Calculated properties

PBE0-D3(BJ)/SMD//B3LYP-D4 with no outer waters and a literature proton hydration energy predicts that the acid dissociation [WO(O2)2(H2O)2] ⇌ [WO(O2)2(OH)(H2O)]⁻ + H⁺ in water (ligand, in any protonation state: peroxide) (remark: the same calculation in ωB97M-V/SMD missed its lab check; the method's mean absolute error on like measurements is 4.1 log units) has an acidity constant pK_a at 25 °C of -2.7.
HSE06 predicts that oxygen in an interstitial position in 4H-SiC (net spin 1 μB at charge +1 and 0 μB at charge 0, in a metastable form at charge 0) (remark: the carrier changes its orbital on the way; from an extrapolated curve; such barriers missed their lab check, and real ones can be far lower) has a classical barrier to hole trapping by the defect in charge state 0, from configuration-coordinate curves of 0.18 eV and a Marcus barrier for hole capture in charge state 0 of 0.10 eV.
BEEF-vdW on rescaled rev-vdW-DF2 geometries gives Mo(110) with one top-layer Mo atom replaced by W (remark: the same calculation in rev-vdW-DF2 missed its lab check on pure metals) an E_sub (W replacing Mo, solid W and Mo as references) of 0.20 eV and a segregation energy E_seg with respect to the same type of site at a depth of 4.4 Å (negative if this site is favoured) of 0.19 eV.
harmonic transition-state theory on rev-vdW-DF2 gives the reaction Co(tmeda)* → Co* + tmeda* on Si-terminated CoSi2(111) precovered with 2.7 Co per nm² (1.12 nm² cell, tmeda: tetramethylethylenediamine) (remark: this method missed its lab check on clean surfaces' barriers; the barrier may be far too high, as the path may not begin at the reactant's lowest pose) a base-10 logarithm of the forward reaction rate constant in s⁻¹ at 200 °C of 0.6, a base-10 logarithm of the forward reaction rate constant in s⁻¹ at 300 °C of 2.9, a base-10 logarithm of the forward reaction rate constant in s⁻¹ at 400 °C of 4.5 and a log10(k_rev/s⁻¹) at 300 °C, per site at unit coverages of 3.2.
r2SCAN+rVV10 predicts that a free-standing (-111) film of 5 cation layers cut from monoclinic (P21/c) HfO2 (with 1 × (O replaced by 2 F) on each face per 44 Å² cell) (remark: the same calculation in HSE06 missed its lab check; the k-mesh can miss a band edge) has a mean bulk-based ionization potential (IP) of the top and bottom surfaces of 7.40 eV.
HSE06 on r2SCAN geometries gives a Zn atom (bonded to 4 O; to 5 O without the defect; 2.53 Å from the defect) at an O vacancy holding one H (charge +1; as H on metal; the missing O was bonded to 1 In, 1 Ga and 1 Zn; nearest metals Ga at 2.0 Å, In at 2.3 Å, Zn at 2.5 Å, Ga at 2.8 Å and Ga at 3.2 Å) in amorphous InGaZnO4 (a-InGaZnO4) (remark: such values missed their lab check; a learned potential made the glass) a C_Q(⁶⁷Zn) of 46.0 MHz.
RPA+rSE@PBEsol//r2SCAN+rVV10 predicts that SiH4 adsorbed on bare C(100)-(2×1), symmetric-dimer reconstruction (coverage 0.99 per nm², intact) (remark: not checked against measurements; at best metastable, as a reacted form is lower in r2SCAN+rVV10) has a ΔE_ads (negative means binding) of -0.21 eV.
r2SCAN gives S diffusion along the Σ9 (221)[1-10] symmetric tilt grain boundary in fcc Ag (remark: this method missed its lab check; may depend on the cell's width) an activation energy difference relative to bulk diffusion, along the easiest direction of -0.60 eV and a Qgb,min − Q_bulk + E_seg of -0.99 eV.
HSE06-D3(BJ)//r2SCAN+rVV10 gives the etch step *Zr + *OH + HF(g) → *Zr-F + H2O(g) (HF turning OH into H2O) on hydroxylated monoclinic ZrO2 (001) slab, 7.5 bridging OH per nm² (1.07 nm² cell) (remark: not checked against measurements; a better way to the gas may need less) a desorption energy of the gaseous reaction product of 0.54 eV.
HSE06 on r2SCAN+rVV10 geometries predicts that La,Ge-codoped polar orthorhombic (Pca2_1) ZrO2 with La on 12.5% and Ge on 6.25% of the cation sites and compensating vacancies on 3.12% of the O sites (stress-free, one quasi-random Zr26La4Ge2O62 cell, uniform polarization reversal through the tetragonal structure) (remark: not checked against measurements; the polar phase is strongly distorted; a more distorted form of the stress-free polar phase is lower; the tetragonal structure is distorted; the reversed state isn't stable) has a barrier toward the tetragonal phase of 12.1 meV per formula unit.
r2SCAN predicts that interstitial H in a stack of orthorhombic Hf0.5Zr0.5O2 between TiN(111) electrodes (2.6 Å inside the electrode from interface 1, 6.3×10¹³ per cm²) (remark: one site in one model) has a nearest-neighbor distance of the H atom, to Ti of 1.74 Å and a net atomic charge of H from Bader analysis of -0.41 e.
r2SCAN gives Si3N4 (#176) (β-Si3N4-type structure, in biaxial tension in (0001), equal strains in the plane, free along its normal) an ε⊥ at biaxial strain ε∥ = 0.8% of -0.3 %, an ε⊥ at biaxial strain ε∥ = 2% of -0.7 %, an ε⊥ at biaxial strain ε∥ = 4% of -1.2 %, an ε⊥ at biaxial strain ε∥ = 6% of -1.6 %, an ε⊥ at biaxial strain ε∥ = 8% of -1.9 % and an ε⊥ at biaxial strain ε∥ = 10% of -2.2 %.
rev-vdW-DF2 predicts that the reaction Ru(cyclo[CH2CHCHCHCHCH])(C6H6)* → Ru(C6H6)* + cyclo[CH2CHCHCHCHCH]* on Ru(0001) (remark: this method puts whole depositions too far uphill) has a ΔE_rxn (species adsorbed separately) of -0.48 eV.
ωB97M-V//ωB97X-D3(BJ) gives gaseous HfEtCl3 (name: trichloro(ethyl)hafnium) a contribution of hafnium 5d atomic orbitals to the molecular orbital holding the excess electron in the relaxed anion of 66 %, a contribution of hafnium 6s atomic orbitals to the molecular orbital holding the excess electron in the relaxed anion of 18 %, a contribution of chlorine 3p atomic orbitals to the molecular orbital holding the excess electron in the relaxed anion of 7 %, a proportion of the additional electron's orbital in the relaxed negative ion not described by the free atoms' occupied shells of 8 % and an RMS radius of the excess-electron orbital in the relaxed anion of 1.8 Å.
ωB97X-D3(BJ) gives gaseous W(CO)2⁻ (doublet, anion of: dicarbonyltungsten) a W–C distance (center to ligand) of 1.902 Å and a C-W-C bond angle of 73 degrees.
HSE06 on r2SCAN geometries predicts that a Zn atom (bonded to 5 O; 2.70 Å from the defect) at an O vacancy (charge +2; the missing O was bonded to 3 In and 1 Zn; nearest metals In at 2.3 Å, In at 2.4 Å, In at 2.4 Å, Zn at 2.7 Å and Ga at 3.6 Å) in amorphous In-Ga-Zn-O (In:Ga:Zn = 4:1:1) (remark: such values missed their lab check; a learned potential made the glass; includes a lasting rearrangement of the glass) has a C_Q(⁶⁷Zn) of -27.3 MHz.